Calculated properties

Compound; Space group; System; Theory; Remark; Result
GaAl3P2As2; Amm2; at 6 GPa; r2SCAN meta-GGA; -; "minimum optical phonon frequency ω_min at the Γ point (imaginary modes negative) 70.09 1/cm; average lattice thermal conductivity at 300 K 47.03 W/(m K); κ_l,avg (300 K, no isotope scattering) 47.93 W/(m K)"
AuAgSe4; P2/c; -; PET-OMAD-S (machine-learned potential); -; volume per atom 22.1 Å^3/atom
ordered SnSe1.25S0.75; Cm; -; DD-r2SCANH; -; calculated energy gap 1.44 eV
InAlPSb; P2221; -; DFT (PBEsol); -; "polycrystalline shear wave velocity 2.543 km/s; Debye temperature (elastic) 281.7 K"
LaHf2CoIr; Cmcm; -; MACE-MPA-0 (machine-learned potential); without LO-TO splitting; maximum zone-center phonon frequency (no LO-TO splitting) 158 1/cm
Ti3C2; P-3m1; -; TM; -; density of states within about 0.2 eV of the Fermi energy 0.649 states/eV per atom
Pb2Si3; C2/m; -; DFT (PBEsol); without LO-TO splitting; maximum zone-center phonon frequency (no LO-TO splitting) 471 1/cm
CaRhZn2; R3m; -; r2SCAN meta-GGA; -; "volumetric mass density 5.608 g cm⁻³; average nearest-neighbor distance 2.614 Å; cell parameter a 4.302 Å; c lattice constant 15.17 Å; average of the 10 shortest interatomic distances from the Rh site 2.804 Å"
MgAs4O8; P-1; -; HSE06 hybrid DFT; doubtful: it relaxed to a cell whose proportions differ from the given one's by over 8%; calculated energy gap 2.68 eV
LaRu2P2; Fmmm; -; DFT-LDA; -; volume per atom 16.8 Å^3/atom
CuPN2; I-42d; (110)-plane biaxial strain: -2.4%; r2SCAN meta-GGA; -; strain perpendicular to the (110) plane 2.086 %
Sc2Ni4BCSi2; Amm2; -; r2SCAN meta-GGA; -; volume per atom 11.6 Å^3/atom
ZrAlC2; P4/mmm; -; HISS+SOC; -; calculated energy gap 0.00 eV
SrLa2ZrO6; R-3; -; DFT (PBEsol); -; electron band mass 0.55 m_0
HfSe3; P21/m; shear strain of +0.75% between the [100] and [010] directions; r2SCAN+D3(BJ); -; minimum optical phonon frequency ω_min at the Γ point (imaginary modes negative) 49.40 1/cm
ScGeIO6; P312; -; HISS; -; calculated lowest direct bandgap 3.601 eV
Hf2MoPt; Fm-3m; -; SevenNet-l3i5 (machine-learned potential); without LO-TO splitting; maximum zone-center phonon frequency (no LO-TO splitting) 145 1/cm
BaSrPdPtH8; Cm; -; optB88-vdW; -; volume per atom 13.4 Å^3/atom
Ta2Pt3; Fmmm; -; r2SCAN+SOC; -; calculated energy gap 0.00 eV
Ba2IrPdO6; Fm-3m; -; PET-OMat-S (machine-learned potential); not the ground state; minimum optical phonon frequency ω_min at the Γ point (imaginary modes negative) -121.8 1/cm
Zn3S2Te; I-4m2; -; HSE06 hybrid DFT; -; calculated lowest direct bandgap 2.129 eV
Al2TaC3; P-3m1; cell parameters taken from Zr2TaC3; MS0; -; density of states within about 0.2 eV of the Fermi energy 0.274 states/eV per atom
Zr3TiN4O2; Amm2; -; r2SCAN+D3(BJ)-ATM; -; "mean electronic dielectric constant ε_∞ 5.821; orientationally averaged refractive index in the long-wavelength limit 2.413"
Al2CO; R-3m; -; HSE06 hybrid DFT; -; E_f -1.36 eV/atom